Calculated properties

Calculations on FrEuW2O8 in C2/c with r²SCAN+U yield a valence band effective density of states Nv at 300 K of 4.4e+19 per cm³, an energy offset ΔE to the next same-spin valence band of 0.09 eV and a ΔE to VB top of opposite spin of 0.14 eV.
With r²SCAN with spin–orbit coupling, we obtain for Cd3Zn3(BO3)4 in R3 a VB spin splitting of 0.00 meV and a conduction-band spin splitting of 0.00 meV.
Calculations on As2 Co1 La1 Rh1 in No. 129 with r2SCAN meta-GGA yield a ρλ product along the least favorable axis of 30.8 ×10⁻¹⁶ Ω m² and a current spin polarisation P of 26 %.
Calculations on Au4 Ge2 Y3 in No. 12 with r2SCAN meta-GGA yield a Ge 4p PDOS per atom integrated over occupied states of 3.4 and a normalized first moment of the occupied Ge 4p projected density of states about EF of -2.95 eV.
With r2SCAN meta-GGA, we obtain for Al1 Ca2 In1 O5 in No. 36 an energy separation between the two highest valence bands of 0.07 eV.
With r2SCAN meta-GGA, we obtain for CsTlRuF6 in Imm2 a calculated minimum direct band gap of 0.73 eV and a calculated band gap with SOC of 0.70 eV.
With r2SCAN meta-GGA, we obtain for LaCe2Cu4Si4 in Immm a net spin moment of 0.0 μB/atom.
Calculations on C16H32In2N4 in No. 2 with r²SCAN+rVV10 yield a calculated minimum direct band gap of 4.26 eV.
With r²SCAN+rVV10, we obtain for La4AuPTe2 in P2/m a 400–700 nm absorption cross section per volume of a sphere in water in the small-particle limit of 12 μm²/μm³ and a 700–1350 nm absorption cross section per volume of a sphere in water in the small-particle limit of 15 μm²/μm³.
With r²SCAN+rVV10, we obtain for Fe1 La3 Sb1 in No. 221 a shear modulus μ of 28.9 GPa, a Young's modulus E of 74.6 GPa, a Poisson ratio of 0.29, a ρ_calc of 7.05 g/cm³, a bulk modulus B of 59.2 GPa and a universal anisotropy index A^U of 0.83.
With r²SCAN+rVV10, we obtain for Cd1 Cl6 Pb2 in No. 58 an enthalpy of formation of -1.4 eV per atom.
Calculations on C14H18N4O3 in P-1 with r²SCAN+rVV10 yield an effective mass of holes at 16° to the b-axis of 4.7 m_0 and a mh* at 14° from [101] of 17 m_0.